Relaxed structures from a DFT study of Ni on Ga's site at the Ga core of the 30° Shockley partial in GaP (F-43m)

They can include metastable forms and reference structures, such as a clean host or a free molecule. Learned potentials proposed many of the starting structures, and made any amorphous part.

The defect in the perfect supercell (Ga287NiP288, charge +1, net moment 2 μB), relaxed in r2SCAN:
576
Lattice="20.0321 -18.8864 0 20.0321 18.8864 0 0 0 15.4207" pbc="T T T"
P 20.032 -16.525 0
Ga 22.258 -15.738 0.001
P 15.581 -13.38 0
P 22.259 -13.377 0
Ga 17.807 -12.592 0.001
Ga 24.485 -12.59 0.001
P 11.129 -10.232 0
P 17.807 -10.23 0
P 24.486 -10.229 0
Ga 13.355 -9.445 0.001
Ga 20.033 -9.443 0.001
Ga 26.711 -9.442 0
P 13.355 -7.082 0
P 20.034 -7.081 0.001
Ga 8.902 -6.297 0.001
Ga 15.581 -6.295 0.001
Ga 22.26 -6.295 0.001
P 8.903 -3.935 0
P 15.581 -3.933 0.001
P 22.259 -3.934 0.001
P 35.61 -3.936 -0.001
Ga 4.451 -3.148 0.001
Ga 11.128 -3.148 0.001
Ga 17.806 -3.146 0.001
Ga 24.484 -3.149 0
P 4.452 -0.787 0
P 11.129 -0.786 0
P 17.805 -0.784 0.001
P 24.484 -0.787 0
P 37.838 -0.788 0
Ga 0 0 0
Ga 6.677 0 0.001
Ga 13.354 0.001 0.001
Ga 20.032 0.001 0.001
Ga 26.709 -0.003 0
Ga 33.387 -0.008 0
P 6.677 2.362 0.001
P 13.354 2.365 0.001
P 20.031 2.363 0.001
P 26.709 2.359 0
P 33.387 2.356 -0.001
Ga 8.902 3.148 0.001
Ga 22.257 3.148 0.001
Ga 28.936 3.142 0
Ga 35.613 3.144 0
Ga 15.579 3.152 0.001
P 8.903 5.512 0.001
P 15.578 5.516 0
P 22.257 5.509 0.001
P 28.936 5.504 0
Ga 11.127 6.299 0
Ga 17.805 6.299 0.001
Ga 24.483 6.295 0.001
Ga 31.161 6.292 0.001
P 11.128 8.664 0
P 17.804 8.66 0
P 24.483 8.656 0.001
Ga 20.03 9.444 0.001
Ga 26.709 9.441 0.001
P 20.028 11.805 0
P 26.708 11.803 0
Ga 22.256 12.591 0
P 22.257 14.952 0
Ga 17.805 15.738 0
Ga 18.92 -15.738 1.928
P 18.92 -13.377 1.928
P 25.596 -13.378 1.929
Ga 14.468 -12.593 1.928
Ga 21.146 -12.59 1.928
P 14.468 -10.231 1.928
P 21.146 -10.229 1.928
P 27.822 -10.23 1.929
Ga 10.016 -9.446 1.929
Ga 16.694 -9.443 1.929
Ga 23.372 -9.443 1.928
P 10.016 -7.083 1.928
P 16.695 -7.081 1.928
P 23.378 -7.082 1.926
P 30.051 -7.082 1.925
Ga 12.241 -6.296 1.929
Ga 18.921 -6.294 1.929
Ga 25.606 -6.296 1.925
Ga 32.277 -6.301 1.903
P 5.564 -3.936 1.928
P 12.242 -3.934 1.928
P 18.919 -3.932 1.929
P 25.599 -3.936 1.926
P 32.276 -3.939 1.925
Ga 27.825 -3.152 1.927
Ga 7.789 -3.149 1.928
Ga 14.467 -3.147 1.929
Ga 21.145 -3.147 1.929
Ga 34.5 -3.15 1.927
P 1.112 -0.787 1.928
P 7.79 -0.787 1.928
P 14.467 -0.784 1.928
P 21.145 -0.785 1.929
P 27.824 -0.791 1.926
P 34.501 -0.788 1.928
Ga 3.338 0 1.928
Ga 10.015 0 1.928
Ga 16.692 0.003 1.929
Ga 23.37 0 1.928
Ga 30.052 -0.015 1.924
Ga 36.726 0 1.928
P 3.338 2.361 1.928
P 10.015 2.363 1.928
P 16.692 2.366 1.928
P 23.37 2.361 1.929
P 30.052 2.35 1.924
P 36.726 2.361 1.928
Ga 5.564 3.147 1.929
Ga 12.24 3.15 1.928
Ga 18.918 3.15 1.929
Ga 25.596 3.146 1.928
Ga 32.275 3.143 1.928
P 12.239 5.513 1.928
P 18.917 5.511 1.929
P 25.596 5.507 1.928
P 32.275 5.505 1.927
Ga 7.788 6.296 1.929
Ga 14.461 6.306 1.923
Ga 21.144 6.296 1.929
Ga 27.822 6.292 1.928
P 14.46 8.674 1.92
P 21.143 8.658 1.928
P 27.822 8.654 1.928
Ga 10.014 9.444 1.929
Ga 16.688 9.448 1.926
Ga 23.369 9.443 1.929
P 16.679 11.807 1.921
P 23.368 11.804 1.928
Ga 18.91 12.593 1.923
Ga 25.595 12.589 1.929
P 18.917 14.953 1.927
Ga 21.144 15.739 1.928
P 13.352 11.807 3.848
P 20.032 -16.525 3.856
Ga 22.258 -15.738 3.856
P 15.582 -13.377 3.856
P 22.258 -13.377 3.856
Ga 17.807 -12.59 3.856
Ga 24.483 -12.591 3.856
P 11.13 -10.232 3.855
P 17.808 -10.229 3.856
P 24.484 -10.23 3.856
Ga 13.355 -9.444 3.856
Ga 20.033 -9.442 3.856
Ga 26.709 -9.445 3.856
P 13.356 -7.082 3.856
P 20.036 -7.081 3.855
P 26.712 -7.083 3.855
Ga 8.902 -6.297 3.856
Ga 15.581 -6.295 3.856
Ga 22.262 -6.295 3.855
Ga 28.937 -6.297 3.855
P 8.902 -3.935 3.856
P 15.581 -3.932 3.856
P 22.26 -3.934 3.855
P 28.937 -3.936 3.854
P 35.612 -3.934 3.855
Ga 31.162 -3.152 3.854
Ga 4.45 -3.149 3.856
Ga 11.128 -3.148 3.856
Ga 17.806 -3.145 3.857
Ga 24.485 -3.149 3.855
P 4.451 -0.788 3.855
P 11.128 -0.786 3.856
P 17.805 -0.783 3.857
P 24.485 -0.788 3.855
P 31.164 -0.791 3.854
P 37.839 -0.786 3.855
Ga 0 0.001 3.856
Ga 6.676 -0.001 3.856
Ga 13.353 0.001 3.856
Ga 20.032 0.002 3.857
Ga 26.71 -0.003 3.855
Ga 33.389 -0.001 3.855
P 6.676 2.36 3.856
P 13.353 2.364 3.855
P 20.031 2.363 3.857
P 26.711 2.358 3.855
P 33.388 2.36 3.855
Ga 8.901 3.147 3.856
Ga 22.257 3.148 3.857
Ga 28.937 3.14 3.854
Ga 35.614 3.148 3.856
Ga 15.577 3.154 3.854
P 8.902 5.509 3.856
P 15.575 5.519 3.853
P 22.256 5.509 3.856
P 28.937 5.503 3.854
Ga 11.126 6.297 3.857
Ga 17.803 6.299 3.855
Ga 24.483 6.294 3.857
Ga 31.162 6.292 3.855
P 11.127 8.658 3.856
P 17.802 8.661 3.855
P 24.482 8.656 3.856
Ga 13.351 9.447 3.855
Ga 20.028 9.445 3.855
Ga 26.708 9.44 3.857
P 20.024 11.806 3.853
P 26.708 11.802 3.856
Ga 15.577 12.592 3.854
Ga 22.253 12.591 3.854
P 22.256 14.952 3.855
Ga 17.806 15.739 3.856
Ga 18.92 -15.738 5.783
P 18.92 -13.377 5.783
P 25.596 -13.378 5.784
Ga 14.469 -12.591 5.784
Ga 21.145 -12.59 5.784
P 14.469 -10.229 5.783
P 21.146 -10.229 5.784
P 27.822 -10.23 5.784
Ga 10.016 -9.446 5.784
Ga 16.695 -9.442 5.784
Ga 23.371 -9.443 5.784
P 10.016 -7.084 5.783
P 16.696 -7.081 5.783
P 23.373 -7.082 5.784
P 30.048 -7.083 5.783
Ga 12.242 -6.296 5.784
Ga 18.922 -6.294 5.784
Ga 25.598 -6.296 5.784
Ga 32.271 -6.294 5.784
P 5.563 -3.936 5.783
P 12.242 -3.934 5.783
P 18.92 -3.932 5.783
P 25.598 -3.936 5.783
P 32.275 -3.935 5.782
Ga 27.823 -3.15 5.783
Ga 7.789 -3.149 5.783
Ga 14.467 -3.146 5.784
Ga 21.146 -3.147 5.784
Ga 34.501 -3.148 5.783
P 1.113 -0.786 5.783
P 7.789 -0.788 5.783
P 14.467 -0.784 5.784
P 21.146 -0.786 5.783
P 27.824 -0.789 5.783
P 34.501 -0.787 5.783
Ga 3.338 0 5.783
Ga 10.014 0 5.784
Ga 16.691 0.005 5.784
Ga 23.372 -0.001 5.784
Ga 30.049 -0.004 5.783
Ga 36.726 0.001 5.783
P 3.338 2.361 5.783
P 10.015 2.361 5.784
P 16.69 2.37 5.784
P 23.371 2.36 5.783
P 30.05 2.357 5.783
P 36.726 2.362 5.783
Ga 5.564 3.147 5.784
Ga 12.239 3.149 5.784
Ga 25.597 3.145 5.783
Ga 32.275 3.146 5.783
Ga 18.917 3.151 5.784
P 12.24 5.511 5.784
P 18.915 5.513 5.784
P 25.597 5.506 5.783
P 32.275 5.508 5.783
Ga 7.789 6.295 5.784
Ga 14.463 6.3 5.784
Ga 21.142 6.298 5.784
Ga 27.823 6.289 5.783
P 14.464 8.662 5.785
P 21.141 8.659 5.784
P 27.823 8.652 5.783
Ga 10.015 9.442 5.784
Ga 16.69 9.446 5.784
Ga 23.368 9.443 5.784
P 16.689 11.807 5.784
P 23.365 11.804 5.783
Ga 18.915 12.593 5.784
Ga 25.592 12.589 5.784
P 18.918 14.953 5.783
Ga 21.144 15.739 5.783
P 20.032 -16.525 7.711
Ga 22.258 -15.738 7.711
P 15.582 -13.377 7.711
P 22.258 -13.377 7.711
Ga 17.808 -12.59 7.711
Ga 24.483 -12.591 7.711
P 11.13 -10.232 7.711
P 17.808 -10.229 7.711
P 24.484 -10.23 7.711
Ga 13.355 -9.444 7.711
Ga 20.034 -9.442 7.712
Ga 26.709 -9.444 7.712
P 13.356 -7.082 7.711
P 20.036 -7.081 7.712
P 26.712 -7.083 7.712
Ga 8.902 -6.297 7.711
Ga 15.582 -6.295 7.711
Ga 22.262 -6.295 7.713
Ga 28.937 -6.297 7.713
P 8.903 -3.935 7.711
P 15.581 -3.932 7.711
P 22.26 -3.934 7.712
P 28.937 -3.936 7.711
P 35.613 -3.933 7.71
Ga 31.162 -3.151 7.711
Ga 4.451 -3.148 7.711
Ga 11.128 -3.148 7.711
Ga 17.806 -3.145 7.711
Ga 24.485 -3.149 7.712
P 4.451 -0.787 7.711
P 11.128 -0.786 7.711
P 17.805 -0.783 7.71
P 24.485 -0.788 7.711
P 31.164 -0.79 7.711
P 37.839 -0.786 7.71
Ga 0 0.001 7.711
Ga 6.676 -0.001 7.711
Ga 13.353 0.002 7.712
Ga 20.032 0.002 7.711
Ga 26.711 -0.003 7.712
Ga 33.389 -0.001 7.711
P 6.677 2.361 7.711
P 13.353 2.365 7.712
P 20.031 2.363 7.71
P 26.711 2.358 7.711
P 33.388 2.36 7.711
Ga 8.901 3.148 7.711
Ga 22.257 3.148 7.711
Ga 28.937 3.14 7.713
Ga 35.614 3.148 7.711
Ga 15.577 3.155 7.714
P 8.902 5.509 7.711
P 15.575 5.52 7.715
P 22.257 5.509 7.71
P 28.937 5.503 7.712
Ga 11.126 6.297 7.711
Ga 17.803 6.3 7.713
Ga 24.483 6.294 7.711
Ga 31.162 6.292 7.711
P 11.127 8.658 7.712
P 17.801 8.661 7.713
P 24.482 8.656 7.71
Ga 13.351 9.448 7.714
Ga 20.029 9.446 7.713
Ga 26.709 9.44 7.711
P 13.352 11.807 7.719
P 20.024 11.806 7.714
P 26.708 11.802 7.71
Ga 15.577 12.592 7.713
Ga 22.253 12.592 7.713
P 22.256 14.952 7.711
Ga 17.806 15.74 7.711
Ga 18.92 -15.738 9.639
P 18.92 -13.377 9.639
P 25.596 -13.377 9.639
Ga 14.468 -12.593 9.639
Ga 21.146 -12.59 9.639
P 14.468 -10.23 9.639
P 21.147 -10.229 9.639
P 27.822 -10.229 9.639
Ga 10.016 -9.445 9.639
Ga 16.694 -9.443 9.639
Ga 23.373 -9.443 9.639
P 10.016 -7.083 9.638
P 16.695 -7.081 9.639
P 23.378 -7.081 9.641
P 30.051 -7.081 9.642
Ga 12.242 -6.296 9.639
Ga 18.921 -6.294 9.639
Ga 25.606 -6.295 9.642
P 5.564 -3.935 9.638
P 12.242 -3.934 9.638
P 18.919 -3.932 9.638
P 25.599 -3.935 9.64
P 32.276 -3.937 9.639
Ga 27.825 -3.152 9.64
Ga 7.79 -3.149 9.639
Ga 14.467 -3.147 9.639
Ga 21.146 -3.147 9.639
Ga 34.5 -3.149 9.639
P 1.113 -0.787 9.638
P 7.79 -0.787 9.638
P 14.467 -0.784 9.639
P 21.145 -0.785 9.638
P 27.824 -0.791 9.64
P 34.501 -0.787 9.638
Ga 3.338 0 9.639
Ga 10.015 0 9.639
Ga 16.692 0.003 9.639
Ga 23.371 0 9.639
Ga 30.051 -0.014 9.642
Ga 36.726 0 9.638
P 3.338 2.361 9.639
P 10.015 2.363 9.639
P 16.692 2.366 9.639
P 23.37 2.361 9.638
P 30.051 2.352 9.642
P 36.727 2.361 9.638
Ga 5.564 3.148 9.639
Ga 25.596 3.146 9.639
Ga 32.275 3.143 9.639
Ga 12.24 3.15 9.64
Ga 18.919 3.15 9.639
P 12.239 5.514 9.64
P 18.918 5.511 9.639
P 25.596 5.507 9.638
P 32.275 5.506 9.639
Ga 7.789 6.296 9.638
Ga 14.461 6.307 9.646
Ga 21.144 6.297 9.639
Ga 27.822 6.292 9.639
P 14.459 8.676 9.649
P 21.143 8.658 9.638
P 27.822 8.654 9.638
Ga 10.015 9.445 9.639
Ga 16.688 9.448 9.642
Ga 23.37 9.443 9.638
P 16.679 11.808 9.646
P 23.368 11.804 9.638
Ga 18.91 12.594 9.644
Ga 25.595 12.589 9.638
P 18.918 14.953 9.638
Ga 21.144 15.739 9.639
Ga 32.276 -6.298 9.664
P 20.032 -16.525 11.566
Ga 22.259 -15.738 11.566
P 15.581 -13.379 11.566
P 22.259 -13.377 11.566
Ga 17.807 -12.592 11.566
Ga 24.485 -12.59 11.567
P 11.129 -10.232 11.566
P 17.807 -10.23 11.566
P 24.486 -10.229 11.567
Ga 13.355 -9.445 11.566
Ga 20.033 -9.443 11.567
Ga 26.712 -9.442 11.568
P 13.355 -7.082 11.566
P 20.034 -7.081 11.566
P 26.724 -7.082 11.573
Ga 8.902 -6.297 11.566
Ga 15.581 -6.295 11.566
Ga 22.261 -6.295 11.567
Ga 28.96 -6.301 11.584
P 8.903 -3.935 11.566
P 15.581 -3.933 11.566
P 22.259 -3.934 11.566
P 28.939 -3.939 11.569
P 35.611 -3.935 11.566
Ga 31.172 -3.178 11.581
Ga 4.451 -3.148 11.566
Ga 11.128 -3.148 11.566
Ga 17.806 -3.146 11.566
Ga 24.484 -3.148 11.567
P 4.452 -0.786 11.566
P 11.129 -0.785 11.566
P 17.806 -0.784 11.566
P 24.484 -0.787 11.566
P 31.167 -0.804 11.573
P 37.838 -0.787 11.565
Ga 0.001 0 11.566
Ga 6.677 0 11.566
Ga 13.354 0.001 11.567
Ga 20.032 0.001 11.566
Ga 26.709 -0.002 11.567
Ga 33.387 -0.007 11.567
P 6.678 2.362 11.566
P 13.354 2.365 11.566
P 20.031 2.363 11.566
P 26.71 2.359 11.566
P 33.387 2.356 11.567
Ga 8.902 3.149 11.567
Ga 22.257 3.148 11.566
Ga 28.936 3.142 11.566
Ga 35.613 3.144 11.566
Ga 15.579 3.152 11.567
P 8.903 5.513 11.566
P 15.578 5.516 11.567
P 22.257 5.509 11.566
P 28.936 5.505 11.566
Ga 11.127 6.3 11.568
Ga 17.806 6.299 11.567
Ga 24.483 6.295 11.566
Ga 31.161 6.292 11.566
P 11.128 8.665 11.569
P 17.804 8.66 11.567
P 24.483 8.656 11.566
Ga 20.03 9.444 11.566
Ga 26.709 9.441 11.566
Ga 13.342 9.475 11.583
P 20.029 11.805 11.566
P 26.709 11.803 11.566
Ga 15.551 12.591 11.579
Ga 22.256 12.591 11.566
P 22.257 14.952 11.566
Ga 17.806 15.739 11.566
P 13.303 11.85 11.65
Ga 18.918 -15.742 13.494
P 18.918 -13.38 13.494
P 25.601 -13.372 13.494
Ga 14.468 -12.593 13.494
Ga 21.145 -12.592 13.494
P 14.468 -10.231 13.494
P 21.145 -10.23 13.494
P 27.831 -10.217 13.494
Ga 10.016 -9.446 13.494
Ga 16.694 -9.444 13.494
Ga 23.371 -9.443 13.494
Ga 30.059 -9.418 13.495
P 10.016 -7.083 13.494
P 16.694 -7.081 13.494
P 23.374 -7.082 13.494
P 30.148 -7.046 13.494
Ga 12.241 -6.297 13.494
Ga 18.921 -6.295 13.494
Ga 25.601 -6.297 13.494
Ni 32.271 -6.296 13.496
P 32.279 -4.041 13.491
P 5.564 -3.935 13.493
P 12.242 -3.934 13.494
P 18.919 -3.933 13.494
P 25.598 -3.936 13.494
Ga 27.824 -3.152 13.494
Ga 34.483 -3.173 13.493
Ga 7.79 -3.149 13.494
Ga 14.467 -3.147 13.494
Ga 21.145 -3.147 13.494
P 1.114 -0.786 13.493
P 7.79 -0.786 13.494
P 14.467 -0.784 13.494
P 21.145 -0.786 13.494
P 27.823 -0.79 13.493
P 34.493 -0.801 13.493
Ga 3.34 0.001 13.494
Ga 10.015 0 13.494
Ga 16.693 0.003 13.494
Ga 23.37 0 13.494
Ga 30.05 -0.01 13.494
Ga 36.723 -0.01 13.493
P 3.341 2.363 13.494
P 10.015 2.363 13.494
P 16.692 2.366 13.494
P 23.37 2.361 13.494
P 30.05 2.354 13.493
P 36.723 2.355 13.493
Ga 12.24 3.149 13.494
Ga 25.596 3.146 13.494
Ga 32.274 3.143 13.494
Ga 5.567 3.151 13.494
Ga 18.919 3.15 13.494
P 12.241 5.514 13.494
P 18.918 5.511 13.494
P 25.596 5.508 13.494
P 32.274 5.506 13.494
Ga 7.796 6.302 13.494
Ga 14.464 6.302 13.495
Ga 21.144 6.297 13.494
Ga 27.822 6.292 13.494
P 14.464 8.668 13.495
P 21.143 8.658 13.494
P 27.822 8.654 13.494
Ga 16.691 9.447 13.494
Ga 23.37 9.443 13.494
P 16.687 11.808 13.494
P 23.369 11.804 13.493
Ga 18.915 12.592 13.494
Ga 25.595 12.59 13.494
P 18.918 14.953 13.493
Ga 21.145 15.74 13.494
P 13.304 11.846 15.337
P 26.724 -7.082 15.415
Ga 28.96 -6.302 15.404
P 28.939 -3.94 15.418
Ga 31.172 -3.181 15.404
P 31.168 -0.806 15.412
Ga 13.343 9.473 15.41
Ga 15.551 12.589 15.41
